Computed values

At the DFT-PBEsol level, Ga substituting for B in Sr3B2O6 [R-3c] (1 in 8) shows a calculated largest eigenvalue gap in the neighborhood of the Fermi level of 3.900 eV and a calculated energy gap between occupied and unoccupied states of 3.900 eV. According to DFT-r2SCAN, Sc4NiIn3 [P4/mmm] has an electronic density of states near the Fermi level (within about 0.4 eV) of 0.531 states/eV per atom, a DOS spin polarization near E_F of 21.69 % and a largest on-site spin moment of 0.434 μ_B. At the DFT-r2SCAN level, the neutral point defect V_{Ni} in ZrNiCuAl [P-3m1] (32 atoms/cell) shows an electronic density of states near the Fermi level (within about 0.4 eV) of 0.526 states/eV per atom. At the DFT-HSE06 level, the point defect Bi_{Hf} in CaLa2HfO6 [R3] (1/4 substitution) shows a calculated largest eigenvalue gap in the neighborhood of the Fermi level of 2.894 eV, a calculated energy gap between occupied and unoccupied states of 1.103 eV, a net spin magnetization integrated over the cell of 1 μ_B and a largest on-site spin moment of 0.168 μ_B. At the DFT-r2SCAN level, the point defect Cl_{O} (next to 2 Y) in BaY2O4 [Cmcm] (1/16 substitution) (remark: doubtful) shows a ΔE_sub of 3.31 eV. According to HSE06+D3(BJ), HfPtS2Se2 [P3m1] has a calculated largest eigenvalue gap in the neighborhood of the Fermi level of 0.964 eV and a calculated energy gap between occupied and unoccupied states of 0.964 eV. At the HLE17 level, Rh5Te8 [P-3m1] shows an electronic density of states near the Fermi level (within about 0.4 eV) of 0.586 states/eV per atom. At the DFT-r2SCAN level, the (101) surface of GdZnSn2 [P4/nmm] (slab thickness = 11.9 Å) shows an electronic density of states near the Fermi level (within about 0.2 eV) of 0.501 states/eV per atom, a DOS spin polarization near E_F of 2.65 % and a largest on-site spin moment of 6.882 μ_B.